DFT results

crystal & space group & system & theory & remark & result \\
\hline
FeCo$_5$ & P-3m1, no. 164 & (10-10) face, 6.8 Å film & r2SCAN & doubtful: the cells may differ in a second way, such as a distortion that only some of them made, so their differences needn't come from the stated change & magnetic moment 1.93 μB/atom \\
Sr4IrPd & C2/c & - & PBEsol & - & formation energy -0.24 eV/atom \\
Sr2SbSnP & P21/m & - & PET-OMat-S (machine-learned potential) & - & lowest optical phonon at the zone centre (negative if imaginary) 41.44 cm⁻¹ \\
Au2Sn3 & P63/mmc & neutral Sn vacancy (4-fold site), 40-atom cell & LAK & - & density of states within about 0.4 eV of the Fermi level 0.378 states/eV per atom \\
τ-MnAl & P4/mmm & Fe substituting for Mn, 1 in 16 & HSE06 & - & density of states within about 0.4 eV of the Fermi level 0.359 states/eV per atom; spin polarisation near the Fermi level -34.12 %; largest spin moment on one atom 4.023 μB \\
Mn$_3$Co$_2$ & - & (001) film, about 9 Å thick ({11-21} on the underlying hexagonal axes) & PBEsol & doubtful & work function 4.47 eV \\
Pd$_6$ZnSi & I4/mmm, no. 139 & (100) face, 6.1 Å film & rev-vdW-DF2 & - & work function 5.10 eV \\
Mo$_3$Cr & Pm-3n, no. 223 & - & r2SCAN & - & lattice constant a 4.907 Å \\